{"compound": "Sb1 Te1 U1", "space_group": "P4/nmm", "method": "r²SCAN+rVV10", "interband ε2 at 3 eV": 10, "interband ε2 at 5 eV": 11}
{"compound": "La3CoAg2", "space_group": "Cmmm", "method": "r2SCAN", "interband ε2 at 0.5 eV": 93, "interband ε2 at 0.75 eV": 62, "interband ε2 at 1 eV": 41, "interband ε2 at 1.25 eV": 30, "interband ε2 at 1.5 eV": 25, "interband ε2 at 2 eV": 19}
{"compound": "Ti4GaC2Bi", "space_group": "P-6m2", "method": "r2SCAN", "interband ε2 at 0.5 eV": 68, "interband ε2 at 0.75 eV": 46, "interband ε2 at 1 eV": 32, "interband ε2 at 1.25 eV": 25, "interband ε2 at 1.5 eV": 23, "interband ε2 at 2 eV": 18}
{"compound": "Mg1 Sn1 Tm1", "space_group": "I4/mmm", "method": "r2SCAN", "interband ε2 at 0.5 eV": 29, "interband ε2 at 0.75 eV": 26, "interband ε2 at 1 eV": 24, "interband ε2 at 1.25 eV": 20, "interband ε2 at 1.5 eV": 18, "interband ε2 at 2 eV": 16}
{"compound": "Co1 Ga1 Ta1", "space_group": "P-62m", "method": "r2SCAN", "interband ε2 at 0.5 eV": 15, "interband ε2 at 0.75 eV": 18, "interband ε2 at 1 eV": 15, "interband ε2 at 1.25 eV": 23, "interband ε2 at 1.5 eV": 29, "interband ε2 at 2 eV": 32}
{"compound": "La3MgAg4", "space_group": "P4/mmm", "method": "r2SCAN", "interband ε2 at 0.5 eV": 76, "interband ε2 at 0.75 eV": 53, "interband ε2 at 1 eV": 39, "interband ε2 at 1.25 eV": 23, "interband ε2 at 1.5 eV": 16, "interband ε2 at 2 eV": 13}
{"compound": "Ba2 O6 Rh1 Y1", "space_group": "Fm-3m", "method": "r2SCAN", "interband ε2 at 0.5 eV": 1.9, "interband ε2 at 0.75 eV": 0.24, "interband ε2 at 1 eV": 0.14, "interband ε2 at 1.25 eV": 0.98, "interband ε2 at 1.5 eV": 2.2, "interband ε2 at 2 eV": 5.3}
{"compound": "C2 Sn1 Ti4", "space_group": "R-3m", "method": "r2SCAN", "interband ε2 at 0.5 eV": 52, "interband ε2 at 0.75 eV": 47, "interband ε2 at 1 eV": 36, "interband ε2 at 1.25 eV": 27, "interband ε2 at 1.5 eV": 21, "interband ε2 at 2 eV": 14}
{"compound": "Ba1 In2 La1 Mg2", "space_group": "P-3m1", "method": "r2SCAN", "interband ε2 at 3 eV": 9.8, "interband ε2 at 5 eV": 4.6}
{"compound": "PuPt5", "space_group": "F-43m", "method": "r2SCAN", "interband ε2 at 3 eV": 15, "interband ε2 at 5 eV": 8.6}
{"compound": "In1 Pd4 Sr2 Zn3", "space_group": "P-4m2", "method": "r2SCAN", "interband ε2 at 0.5 eV": 92, "interband ε2 at 0.75 eV": 58, "interband ε2 at 1 eV": 39, "interband ε2 at 1.25 eV": 24, "interband ε2 at 1.5 eV": 17, "interband ε2 at 2 eV": 11}
{"compound": "In5 Pd6 Zr1", "space_group": "Immm", "method": "r2SCAN", "interband ε2 at 3 eV": 10, "interband ε2 at 5 eV": 8.6}
{"compound": "Ru4 Sc1 Y1", "space_group": "F-43m", "method": "r2SCAN", "interband ε2 at 0.5 eV": 78, "interband ε2 at 0.75 eV": 68, "interband ε2 at 1 eV": 54, "interband ε2 at 1.25 eV": 52, "interband ε2 at 1.5 eV": 55, "interband ε2 at 2 eV": 47}
{"compound": "Al1 Cu1 Pd1 Zr1", "space_group": "P63mc", "method": "r2SCAN", "interband ε2 at 3 eV": 17, "interband ε2 at 5 eV": 9.4}
{"compound": "Au1 Ga3 Pd1", "space_group": "Immm", "method": "r2SCAN", "interband ε2 at 0.5 eV": 104, "interband ε2 at 0.75 eV": 60, "interband ε2 at 1 eV": 56, "interband ε2 at 1.25 eV": 41, "interband ε2 at 1.5 eV": 32, "interband ε2 at 2 eV": 25}
{"compound": "In3 Pt1 Sc3 Sn2", "space_group": "P-62m", "method": "r2SCAN", "interband ε2 at 0.5 eV": 13, "interband ε2 at 0.75 eV": 12, "interband ε2 at 1 eV": 16, "interband ε2 at 1.25 eV": 21, "interband ε2 at 1.5 eV": 25, "interband ε2 at 2 eV": 21}